| formula | space group | theory | result |
|---|---|---|---|
| C4H2N2NiO5S | P21, No. 4 | r2SCAN+rVV10 shifted to the HSE06 gap | n_∞ 1.86; electronic contribution to the dielectric constant 3.47; real part of the complex refractive index at 589 nm 1.91; birefringence Δn at long wavelengths 0.159; 589 nm birefringence 0.172; Abbe no. 22 |
| C12H14Cl2N2Sn | P21/c, No. 14 | r2SCAN+rVV10 shifted to the HSE06 gap | n_∞ 1.80; electronic contribution to the dielectric constant 3.25; real part of the complex refractive index at 589 nm 1.86; birefringence Δn at long wavelengths 0.209; 589 nm birefringence 0.231; Abbe no. 20 |
| Cs2Rb3KH6 | C2/m, No. 12 | r2SCAN+rVV10 shifted to the HSE06 gap | n_∞ 1.65; electronic contribution to the dielectric constant 2.72; real part of the complex refractive index at 589 nm 1.70; birefringence Δn at long wavelengths 0.002; 589 nm birefringence 0.002; Abbe no. 16 |
| Cs2KMn2Cl7 | I4/mmm, No. 139 | r2SCAN+U+rVV10 shifted to the HSE06 gap | n_∞ 1.72; electronic contribution to the dielectric constant 2.95; real part of the complex refractive index at 589 nm 1.74; birefringence Δn at long wavelengths 0.001; 589 nm birefringence 0.001; Abbe no. 40 |
| LaSeF | P63/mmc | r2SCAN shifted to the HSE06 gap | n_∞ 2.37; electronic contribution to the dielectric constant 5.59; real part of the complex refractive index at 589 nm 2.51; birefringence Δn at long wavelengths 0.090; 589 nm birefringence 0.115; energy at which direct absorption first reaches 1 per micrometre 2.66 eV |
| Tl4TeCl2 | I-42d | r2SCAN shifted to the HSE06 gap+SOC | n_∞ 2.95; electronic contribution to the dielectric constant 8.73; real part of the complex refractive index at 589 nm 3.73; birefringence Δn at long wavelengths 0.172; 589 nm birefringence 0.418; energy at which direct absorption first reaches 1 per micrometre 1.51 eV |
| Mg6Sn2Si | Immm, No. 71 | r2SCAN shifted to the HSE06 gap | n_∞ 3.83; electronic contribution to the dielectric constant 14.7; real part of the complex refractive index at 589 nm 5.52; birefringence Δn at long wavelengths 0.021; 589 nm birefringence 0.071; energy at which direct absorption first reaches 1 per micrometre 1.79 eV |
| Rb3HoY2Se6 | C2/m, No. 12 | r2SCAN+rVV10 shifted to the HSE06 gap | n_∞ 2.25; electronic contribution to the dielectric constant 5.07; real part of the complex refractive index at 589 nm 2.39; birefringence Δn at long wavelengths 0.097; 589 nm birefringence 0.133; Abbe no. 12 |
| ThBrF3 | Pnma | r2SCAN shifted to the HSE06 gap | n_∞ 1.81; electronic contribution to the dielectric constant 3.27; real part of the complex refractive index at 589 nm 1.84; birefringence Δn at long wavelengths 0.054; 589 nm birefringence 0.058; Abbe no. 41 |
| LaGdCu2O2S2 | P4mm | r2SCAN shifted to the HSE06 gap | n_∞ 2.52; electronic contribution to the dielectric constant 6.35; real part of the complex refractive index at 589 nm 2.68; birefringence Δn at long wavelengths 0.109; 589 nm birefringence 0.153; Abbe no. 11 |
| LaCrTe3 | Pnma | r2SCAN+rVV10 shifted to the HSE06 gap | n_∞ 4.30; electronic contribution to the dielectric constant 18.5; real part of the complex refractive index at 589 nm 3.67; birefringence Δn at long wavelengths 0.443; 589 nm birefringence 0.231; energy at which direct absorption first reaches 1 per micrometre 0.39 eV |
| LiNi2O4 | Imma | r2SCAN+U shifted to the HSE06 gap | n_∞ 2.57; electronic contribution to the dielectric constant 6.58; real part of the complex refractive index at 589 nm 2.86; birefringence Δn at long wavelengths 0.175; 589 nm birefringence 0.111; energy at which direct absorption first reaches 1 per micrometre 2.43 eV |
| AlSnO3 | P-31m | r2SCAN shifted to the HSE06 gap | n_∞ 1.89; electronic contribution to the dielectric constant 3.56; real part of the complex refractive index at 589 nm 1.94; birefringence Δn at long wavelengths 0.157; 589 nm birefringence 0.207; Abbe no. 20 |
| Cd5(PO4)3Cl | P63/m | r2SCAN shifted to the HSE06 gap | n_∞ 1.79; electronic contribution to the dielectric constant 3.21; real part of the complex refractive index at 589 nm 1.81; birefringence Δn at long wavelengths 0.002; 589 nm birefringence 0.002; Abbe no. 52 |
| ThTa4O12 | I4/mmm, No. 139 | r2SCAN shifted to the HSE06 gap | n_∞ 2.11; electronic contribution to the dielectric constant 4.46; real part of the complex refractive index at 589 nm 2.18; birefringence Δn at long wavelengths 0.137; 589 nm birefringence 0.158; Abbe no. 24 |
| Cs2Ag2NpTe4 | C2/m, No. 12 | r2SCAN+rVV10 shifted to the HSE06 gap | n_∞ 2.78; electronic contribution to the dielectric constant 7.75; real part of the complex refractive index at 589 nm 2.60; birefringence Δn at long wavelengths 0.460; 589 nm birefringence 0.246; energy at which direct absorption first reaches 1 per micrometre 1.11 eV |
| K3Rh2Cl9 | P63/mmc, No. 194 | r2SCAN+rVV10 shifted to the HSE06 gap | n_∞ 1.91; electronic contribution to the dielectric constant 3.65; real part of the complex refractive index at 589 nm 1.98; birefringence Δn at long wavelengths 0.044; 589 nm birefringence 0.053; Abbe no. 17 |
| MgTiRhIn | F-43m, No. 216 | r2SCAN shifted to the HSE06 gap | n_∞ 4.61; electronic contribution to the dielectric constant 21.3; real part of the complex refractive index at 589 nm 5.04; energy at which direct absorption first reaches 1 per micrometre 1.64 eV; calculated onset–gap separation (E_onset − E_gap) 0.84 eV; energy at which direct absorption first reaches 10 per micrometre 1.72 eV |
| Bi2Cu2O2TeS | P4mm, No. 99 | r2SCAN shifted to the HSE06 gap | n_∞ 3.46; electronic contribution to the dielectric constant 12.0; real part of the complex refractive index at 589 nm 4.56; birefringence Δn at long wavelengths 0.153; 589 nm birefringence 0.221; energy at which direct absorption first reaches 1 per micrometre 1.11 eV |
| BaIn2F8 | C2/m, No. 12 | r2SCAN shifted to the HSE06 gap | n_∞ 1.58; electronic contribution to the dielectric constant 2.49; real part of the complex refractive index at 589 nm 1.59; birefringence Δn at long wavelengths 0.017; 589 nm birefringence 0.018; Abbe no. 78 |
| Ce3BiO4Cl4 | Pmm2, No. 25 | r2SCAN+U shifted to the HSE06 gap | n_∞ 2.00; electronic contribution to the dielectric constant 3.99; real part of the complex refractive index at 589 nm 2.03; birefringence Δn at long wavelengths 0.056; 589 nm birefringence 0.059; Abbe no. 40 |
| Ag2CuPuCl8 | P-1, No. 2 | r2SCAN+rVV10 shifted to the HSE06 gap | n_∞ 2.39; electronic contribution to the dielectric constant 5.70; real part of the complex refractive index at 589 nm 1.95; birefringence Δn at long wavelengths 0.644; 589 nm birefringence 1.397; energy at which direct absorption first reaches 1 per micrometre 1.43 eV |
| CuAlCl4 (copper(I) tetrachloroaluminate) | Pna21, No. 33 | r2SCAN+rVV10 shifted to the HSE06 gap | n_∞ 1.74; electronic contribution to the dielectric constant 3.01; real part of the complex refractive index at 589 nm 1.76; birefringence Δn at long wavelengths 0.014; 589 nm birefringence 0.015; Abbe no. 44 |
| C16H15N3OS | P-1 | r2SCAN+rVV10 shifted to the HSE06 gap | n_∞ 1.80; electronic contribution to the dielectric constant 3.23; real part of the complex refractive index at 589 nm 1.84; birefringence Δn at long wavelengths 0.186; 589 nm birefringence 0.208; Abbe no. 23 |